Computed values

PBE0 run on PbCdHgZn3Se6 (Cm) (remark: doubtful: it includes the strain energy of another functional's geometry) finished: ΔE_mix vs. Cm PbCd2Zn3Se6 and Cm PbHg2Zn3Se6 = 1.870 meV per atom